Simulation summary

Q: What does r2SCAN give for Ba₂AlTaO₆ (barium aluminum tantalate) (P4/mmm)?
A: The calculated smallest direct gap is 1.668 eV.

Q: What does PBEsol give for GeSiN₂O (Cm)?
A: The calculated smallest direct gap is 3.554 eV.